First-principles data

Q: What does DFT-PBEsol give for the point defect $\mathrm{O_{N}}$ (site 8 of 8) in Hf$_2$Zr$_5$TaN$_8$ (P1) (1/16 substitution)?
A: The substitution energy E$_{sub}$ is -1.64 eV.

Task: estimate the DFT-HSE06 result for the point defect $\mathrm{Nb_{Ti}}$ in TiCr$_2$ (Fd$\bar{3}$m) (1/8 substitution).
Answer: substitution energy E$_{sub}$ -0.06 eV

Task: estimate the r2SCAN-L result for the point defect $\mathrm{Ti_{V}}$ in V$_2$WFe (Fm$\bar{3}$m) (1/16 substitution) (remark: doubtful: it includes the strain energy of another functional's geometry).
Answer: substitution energy E$_{sub}$ -0.15 eV

Q: What does r2SCAN+rVV10 give for Ga substituting for Sn (site 2 of 4) in Sn8GeSi7 (P-4) (1 in 16)?
A: The substitution energy E$_{sub}$ is 0.02 eV.

Task: estimate the mBEEF result for the point defect $\mathrm{Sn_{Sb}}$ (site 4 of 7) in In$_5$Al$_3$PSb$_7$ (Pm) (1/14 substitution) (remark: doubtful: it includes the strain energy of another functional's geometry).
Answer: substitution energy E$_{sub}$ 1.00 eV

Task: estimate the optB86b-vdW result for Cu substituting for Mn in Cu2Sb-type MnAlGe (P4/nmm) (1 in 8) (remark: doubtful: it includes the strain energy of another functional's geometry).
Answer: substitution energy E$_{sub}$ 0.62 eV

Task: estimate the r2SCAN+rVV10 result for the point defect $\mathrm{Si_{O}}$ (next to 1 Zr) in K2NiF4-type Ba$_2$ZrO$_4$ (1/20 substitution).
Answer: substitution energy E$_{sub}$ 8.95 eV

Task: estimate the DFT-PBEsol result for the point defect $\mathrm{Sn_{Sb}}$ (next to 1 Ga and 3 In) in In$_2$Ga$_4$AlSb$_7$ (Imm2) (1/14 substitution) (remark: doubtful: it includes the strain energy of another functional's geometry).
Answer: substitution energy E$_{sub}$ 0.55 eV

Q: What does DFT-HSE06 give for a Mn-for-Y substitution in monoclinic Y2C3N6 (C2/m) (1-in-6 replacement) (remark: doubtful: it includes the strain energy of another functional's geometry)?
A: The substitution energy E$_{sub}$ is 6.09 eV.

Q: What does DFT-r2SCAN give for W substituting for Hf in Hf2Si (I4/mcm) (1 in 16)?
A: The substitution energy E$_{sub}$ is 1.00 eV.

Q: What does DFT-r2SCAN give for the point defect $\mathrm{Pb_{Sn}}$ in YZnSn (P6$_3$/mmc) (1/12 substitution)?
A: The substitution energy E$_{sub}$ is 0.42 eV.

Q: What does r2SCAN+rVV10 give for the point defect $\mathrm{Mg_{Ti}}$ in Ti$_2$InN (P6$_3$/mmc) (1/16 substitution)?
A: The substitution energy E$_{sub}$ is 1.48 eV.

Q: What does DFT-r2SCAN give for the point defect $\mathrm{In_{Ga}}$ (12-fold site) in Ca$_3$Zn$_2$Ga$_9$ (C2/m) (1/18 substitution)?
A: The substitution energy E$_{sub}$ is -0.07 eV.

Task: estimate the MS0 result for the point defect $\mathrm{I_{Se}}$ (site 4 of 4) in YSeF (P2$_1$/m) (1/16 substitution) (remark: doubtful: it includes the strain energy of another functional's geometry).
Answer: substitution energy E$_{sub}$ 2.14 eV

Task: estimate the r2SCAN+D3(BJ)-ATM+SOC result for the point defect $\mathrm{Cu_{Zn}}$ (next to 4 Ca and 4 Sr) in ordered Sr$_{0.5}$Ca$_{1.5}$Zn (P4mm) (1/8 substitution).
Answer: substitution energy E$_{sub}$ 0.59 eV

Q: What does MACE-MPA-0 (machine-learned potential) give for the point defect $\mathrm{Ag_{Cu}}$ in BaMgCu$_2$ (P6$_3$/mmc) (1/16 substitution)?
A: The substitution energy E$_{sub}$ is -0.28 eV.

Q: What does rVV10 give for the point defect $\mathrm{Pt_{Sn}}$ in ZrSnS$_2$Se$_2$ (C2/m) (1/6 substitution)?
A: The substitution energy E$_{sub}$ is 0.05 eV.

Task: estimate the DFT-PBEsol result for the point defect $\mathrm{Sr_{Ca}}$ in Ca$_2$AgGa$_6$Sn (C222) (1/6 substitution).
Answer: substitution energy E$_{sub}$ -0.25 eV

Task: estimate the vdW-DF-cx result for Pb substituting for Ga in LaCu2Ga3 (P6/mmm) (1 in 18) (remark: doubtful: it includes the strain energy of another functional's geometry).
Answer: substitution energy E$_{sub}$ 1.30 eV

Q: What does DFT-HSE06 give for the point defect $\mathrm{Ta_{Sr}}$ in SrCaGe (P31m) (1/9 substitution)?
A: The substitution energy E$_{sub}$ is 3.77 eV.

Q: What does GAM give for the point defect $\mathrm{Lu_{Sc}}$ (14-fold site) in Sc$_4$PtPd$_2$Zn (R$\bar{3}$m) (1/16 substitution) (remark: doubtful: it includes the strain energy of another functional's geometry)?
A: The substitution energy E$_{sub}$ is 0.08 eV.

Q: What does DFT-PBEsol give for N substituting for S (site 1 of 2) in YCuS2 (P212121) (1 in 16)?
A: The substitution energy E$_{sub}$ is 2.07 eV.

Q: What does r2SCAN+rVV10 give for the point defect $\mathrm{Bi_{Se}}$ (next to 3 Cd and 1 Zn) in Cd$_3$Zn$_5$S$_5$Se$_3$ (Pm) (1/6 substitution)?
A: The substitution energy E$_{sub}$ is 2.89 eV.

Task: estimate the DFT-HSE06 result for the point defect $\mathrm{Bi_{Sb}}$ in Hf$_3$Sb (P1) (1/8 substitution) (remark: doubtful: it includes the strain energy of another functional's geometry).
Answer: substitution energy E$_{sub}$ 1.13 eV